Simulation summary

Crystal  Space group  Case  Functional  Remark  Result
Fe-Co compound Fe₂Co  P-3m1  -  TM  -  total magnetic moment per atom 2.30 Bohr magnetons per atom
Cu-In-Bi compound Cu₂InBi  Pmm2  -  DFT-PBEsol  -  electronic DOS in a window of about ±0.2 eV centered on the Fermi energy 0.349 states/eV per atom; Fermi velocity averaged over the Fermi surface 9.435 10⁵ m/s
Mn8N  Fm-3m  -  vdW-DF-cx  doubtful  electronic DOS in a window of about ±0.2 eV centered on the Fermi energy 0.885 states/eV per atom; spin polarisation near the Fermi level -28.28 %; largest on-site spin moment 2.032 μB
SrMgZnF₆ (strontium magnesium zinc fluoride)  P312  -0.5% equibiaxial strain in (0001)  DFT-PBEsol  -  strain energy per atom 0.269 meV per atom; average in-plane stress (tensile positive) -0.531 GPa